DFT results

[PBE0-D3(BJ)//ωB97X-D3(BJ)] gas-phase dissociative ionization e⁻ + BCl2(dmae) → BCl(dmae) + Cl⁺ + 2 e⁻, dmae: 2-dimethylaminoethoxo (remark: not checked against measurements): thermochemical reaction threshold ΔE(0 K) = 18.01 eV
[HSE06+rVV10 on r2SCAN+rVV10 geometries] single Pd atom on freestanding 1H-MoS2 monolayer with an S divacancy formed by removing the top and bottom S atoms of one column (remark: the same calculation in r2SCAN+rVV10 missed its lab check): binding energy at the global-minimum site with respect to the free atom, positive if bound = 3.93 eV, ETS − E_free atom for penetration through the sheet = -0.10 eV, energy at the most stable site relative to an adatom on the pristine sheet = -1.78 eV, energy difference between the penetration transition state and an adatom on the pristine sheet, positive if the transition state is higher = 2.06 eV
[GGA-PBEsol] polar o-HfO2 with 6.25% of the cations replaced by Al and 1.56% of the O sites left vacant as compensation, (111) film, -1% biaxial strain, Hf30Al2O63 SQS cell, single domain, axis 1 = long axis, axis 3 ∥ P (fluorite reference) (remark: not checked against measurements): second-order elastic constant C44 = 74 GPa, second-order elastic constant C55 = 65 GPa, second-order elastic constant C66 = 105 GPa
[a mean-field microkinetic model on r2SCAN+rVV10//rev-vdW-DF2 (worse than guessing on published processes)] thermal ALD of TaSi2 on Si-terminated TaSi2(10-12) from TaCl5, then Si2Cl6, then H2, doses: 10 Pa for 2 s then 100 Pa for 10 s then 100 Pa for 10 s, with 5 s purges (remark: this model missed its lab check; some by-products' volatility is assumed; etching; that may be false, as this functional puts deposition too far uphill): net Si atom uptake per ALD cycle at 400 °C = -1.1 atoms/nm², net Ta atom uptake per ALD cycle at 400 °C = -0.55 atoms/nm²
[LAK ΔSCF on r2SCAN geometries] amorphous indium-zinc oxide (1:2 In:Zn), Zn atom (neighbours O at 1.90, 1.97 and 2.02 Å; H at 1.72 Å; nearest metal Zn at 2.75 Å; 1.72 Å from the defect) at an O vacancy holding one H (charge -1; as H on metal; the missing O was bonded to 1 In and 2 Zn; nearest metals Zn at 1.8 Å, Zn at 2.0 Å, In at 2.2 Å, In at 3.2 Å and Zn at 3.3 Å) (remark: not checked against measurements; a learned potential made the glass; it may ionize in a larger cell; metals trap two of the electrons, and in HSE06 such forms are almost never as stable as charge +1; without the cell's charged background, about 0.2 eV higher per unit of positive charge): Zn 2p core-level binding energy shift relative to the Zn average in the defect-free film = 0.19 eV
[CCSD(T)//ωB97X-D3(BJ)] gas-phase ion-pair formation e⁻ + BMe(OH) → BMe⁺ + OH⁻ + e⁻ (remark: not checked against measurements): thermochemical reaction threshold ΔE(0 K) = 12.14 eV
[a collision-limit estimate on ωB97M(2)//PBE0-D3(BJ)] gas-phase reaction TiCl3(NEtMe) → TiCl3 + NEtMe (remark: not checked against measurements): log10 of the upper-bound first-order rate constant (s⁻¹) in the high-pressure limit at 200 °C = -15.6, log10 of the upper-bound first-order rate constant (s⁻¹) in the high-pressure limit at 300 °C = -9.5, log10 of the upper-bound first-order rate constant (s⁻¹) in the high-pressure limit at 400 °C = -5.3
[LAK on r2SCAN geometries] low-density a-InGaZnO4 model with ρ = 5.53 g·cm⁻³, O atom (bonded to 1 In and 2 Ga; 2.62 Å from the defect) at an O vacancy (charge 0; the missing O was bonded to 1 In, 2 Ga and 1 Zn; nearest metals Zn at 1.5 Å, Ga at 1.7 Å, Ga at 2.3 Å, In at 2.4 Å and Ga at 3.7 Å) (remark: such values missed their lab check; a learned potential made the glass): ¹⁷O quadrupolar coupling constant C_Q = 5.75 MHz
[GGA-PBEsol] zinc-blende GaP (F-43m), interstitial F, charge -1: F-Ga bond length (4 nearest Ga atoms) = 2.26 Å, F–Ga bond-stretching force constant (4 nearest Ga neighbours) = -0.2 eV/Å², F-P bond length (6 nearest P atoms) = 2.81 Å, F–P bond-stretching force constant (6 nearest P neighbours) = 2.0 eV/Å²
[r2SCAN+rVV10] bare Cu(111), reaction Ru(tmm)(CO)3 → Ru(CO)3* + tmm* (Ru(tmm)(CO)3 = tricarbonyl(trimethylenemethane)ruthenium) at a full inhibitor layer of butylamine (bound by BuNH2 → C4H10N* + ½ H2; 6.1 per nm²), 1.48 nm² cell (remark: not checked against measurements; a surface atom is drawn up, over an unknown barrier; from a constrained structure, not a true saddle; its electronic state is in doubt): apparent activation energy relative to the separated reactants = 3.23 eV, surface reaction barrier starting from the adsorbed state = 3.54 eV, ΔETS, inhibited minus uninhibited surface, each at its best site = 3.76 eV
[PBEsol ΔSCF on r2SCAN+rVV10 geometries] α-cristobalite SiO2(101) with 4.9 single silanols per nm², Al atom (bonded to 3 C, and to O of the surface) of intact adsorbed Al2Me6, coverage 0.61 per nm² (remark: its lab check passed, but had no case like this; partly dissociated, with a bond stretched by over 18%; its calibration, in a metal, may not carry over): Al 2p3/2 binding energy (referenced to the vacuum level of the adsorbate-free surface, calibrated to one measured line) = 78.33 eV
[LAK on r2SCAN geometries] amorphous In-Ga-Zn oxide (In:Ga:Zn = 1:1:2), Ga atom (bonded to 4 O and 1 H; to 4 O without the defect; 1.73 Å from the defect) at an O vacancy holding one H (charge -1; as H on metal; the missing O was bonded to 1 In, 1 Ga and 2 Zn; nearest metals Zn at 2.1 Å, In at 2.3 Å, Zn at 2.3 Å, Ga at 2.5 Å and Ga at 3.4 Å) (remark: such values missed their lab check; a learned potential made the glass; metals trap two of the electrons, and in HSE06 such forms are almost never as stable as charge +1; includes a lasting rearrangement of the glass): ⁷¹Ga NMR quadrupolar coupling parameter C_Q = 22.9 MHz